First-principles data

At the PBE+D3(BJ) level, K8SbP5 in Amm2 shows an electronic density of states near the Fermi level (within about 0.4 eV) of 0.249 states/eV per atom and a K$_{4}$Sb$_{3}$–K$_{4}$P$_{3}$ mixing energy (Cmcm endmembers as reference) of 27.38 meV atom⁻¹.

According to MACE-MPA-0 (machine-learned potential), the (001) surface plane of HfPtSi in Pnma (7.5 Å thick film) has a specific surface energy of 2.08 J/m^2.

At the PET-OMat-S (machine-learned potential) level, Ti$_{3}$VO$_{8}$ in Cm shows a cell volume per atom of 12.2 A^3/atom.

According to MACE-MPA-0 (machine-learned potential), TiMo5 in P2/m has a cell volume per atom of 15.7 A^3/atom.

Measurements on TiCoGe (P-62m) find a = 6.222, c = 3.728 Å (Fe2P type). According to PBE, TiCoGe in P$\bar{6}$2m has a unit cell dimension a of 6.175 Å, a lattice parameter c of 3.759 Å, a ρ$_{calc}$ of 7.201 g/cc, an average nearest-neighbour interatomic distance of 2.469 Å and an average distance d$_{avg}$ from Ge to the 9 nearest atoms of 2.527 Å.

According to PBE+D3(BJ), S substituting for Br in Cd2Cl3Br in P3m1 (1 in 4) has a net μ$_{spin}$ per cell of 1 μB and a highest spin moment of any atom of 0.451 μB.

According to PBE, NiRuSi$_{4}$ in P4/mmm has a NiSi$_{2}$–RuSi$_{2}$ mixing energy (Fm$\bar{3}$m endmembers as reference) of -57.32 meV atom⁻¹.

At the LDA level, a neutral native phosphorus interstitial (P$_{i}$) in ordered Ga$_{0.8}$Al$_{0.2}$P in Cm (30-atom cell, chemical potentials of the pure elements) (remark: doubtful: it includes the strain energy of another functional's geometry) shows a defect formation energy of 2.77 eV.

According to PBEsol+D3(BJ), GaAlAs2 in Pmn21 has a calculated band gap of 1.26 eV.

According to WC, a (001) film of Te (about 10 Å thick, with S for the outermost Te) has a work function φ of 6.17 eV.

At the PBEsol level, the (110) surface of PbSn4Se5 in I4/mmm (6.0 Å film) shows an average nearest-neighbour interatomic distance of 2.740 Å, a film thickness measured between the outermost atomic centers of 2.885 Å and a shortest interatomic distance of 2.720 Å.

At the HSE06@PBE level, a (110) surface slab of Na$_{2}$Te (~8 Å thick) shows a conduction band minimum below the vacuum level of 2.52 eV.

According to PBE+D4, the (010) surface plane of Na$_{2}$CuF$_{4}$ in P2$_{1}$/c (4.6 Å thick film) has an ionization potential (IP) of 5.90 eV.

According to PBEsol, RuAl in R-3m has an electronic density of states near the Fermi level (within about 0.4 eV) of 0.755 states/eV per atom.

At the rev-vdW-DF2 level, TaMoS$_{3}$Se in P3m1 shows an electronic density of states near the Fermi level (within about 0.4 eV) of 0.387 states/eV per atom.

According to r2SCAN, the (001) surface plane of ordered InP$_{0.5}$As$_{0.5}$ in P2$_{1}$3 (3.7 Å thick film) has an average nearest-neighbour interatomic distance of 2.520 Å, a film thickness measured between the outermost atomic centers of 2.542 Å and a shortest interatomic distance of 2.492 Å.

According to HSE06@PBE, the (10$\bar{1}$0) surface plane of ordered Ge$_{0.75}$Si$_{0.25}$ in P6$_{3}$mc (3.4 Å slab, dangling bonds saturated with H) has a calculated band gap of 2.40 eV.

According to PET-OMat-S (machine-learned potential), the (110) surface plane of B2 FeCo (12.1 Å thick film) has a specific surface energy of 2.31 J/m^2.

At the PBE level, Pt$_{2}$Ni$_{3}$ in C2/m shows a shortest interatomic distance of 2.568 Å.

According to PBEsol, tantalum-site niobium (Nb$_{Ta}$) (site 1 of 2) in YScTa$_{2}$O$_{8}$ in P2 (1 out of 4) has a unit cell dimension a of 4.966 Å, a b-axis lattice constant of 5.632 Å, a lattice parameter c of 5.173 Å, an average of the 6 shortest interatomic distances from the doping site of 2.005 Å and an atomic volume change ΔΩ/Ω$_{0}$ of -0.331 %.

According to vdW-DF-cx, the (100) surface of rutile VO2 in P42/mnm (13.7 Å film) has an electronic density of states near the Fermi level (within about 0.2 eV) of 0.457 states/eV per atom, a spin polarization near the Fermi level of 94.08 % and a highest spin moment of any atom of 1.248 μB.

At the HSE06@PBE level, a two-dimensional (2D) nanosheet of ordered InSe$_{0.5}$S$_{0.5}$ in R3m (2 layers thick) shows a calculated band gap of 1.79 eV.

According to PBEsol, the (010) surface plane of ordered Cd$_{0.5}$Zn$_{0.5}$Se in Cm (4.1 Å thick film) has a specific surface energy of 0.28 J/m^2.

According to HSE06@PBE, the (100) surface plane of GaAl$_{4}$P$_{3}$As$_{2}$ in Imm2 (7.9 Å thick film) has a calculated band gap of 2.04 eV.

According to PET-OMat-S (machine-learned potential), the (100) surface plane of B11 TiAg in P4/nmm (7.2 Å thick film) has a specific surface energy of 1.52 J/m^2.

According to PET-OMat-S (machine-learned potential), the (110) surface of Sc3Ga2N5 in I4/mmm (6.6 Å film) has a specific surface energy of 0.95 J/m^2.

According to r2SCAN, the (100) surface plane of β-GeTe (6.0 Å thick film) (remark: doubtful: it includes the strain energy of another functional's geometry) has a specific surface energy of 0.11 J/m^2.

According to PBE+D3(BJ), a two-dimensional (2D) nanosheet of rhombohedral Sb$_{2}$Se$_{3}$ in R$\bar{3}$m (1-layer-thick film) has a cleaving energy of 0.42 J/m^2.

According to optB88-vdW, P substituting for O in rutile GeO2 in P42/mnm (1 in 16) (remark: doubtful: it includes the strain energy of another functional's geometry) has an energy of substitution of 6.38 eV.

At the SevenNet-0 (machine-learned potential) level, NaLiAl2O4 in C2/m shows a cell volume per atom of 9.2 A^3/atom.

At the PBEsol level, the (11$\bar{2}$0) surface plane of PdPtSbI in P3m1 (4.2 Å thick film) shows a work function φ of 4.48 eV.

According to rVV10, a sheet of MnNiCl2Br2 in C2/m (1 layer) has a cleaving energy of 0.26 J/m^2.